## amorphous SiO<sub>2</sub> film surface with an areal OH density of 4.1/nm², reaction O-H* + Ru(EtCp)2 → O-Ru(EtCp)* + EtCpH (Ru(EtCp)2 = bis(ethylcyclopentadienyl)ruthenium) at a full inhibitor layer of CF3COOH (bound by CF3COOH + OH* → C2O2F3* + H2O; 3.4 per nm²), supercell area of 1.45 nm²
ωB97M-V//r2SCAN+rVV10 results
remark: not checked against measurements; one patch of a glass that a learned potential made; the slab has a lower form
reaction energy (from the separated reactants to the adsorbed products): 1.67 eV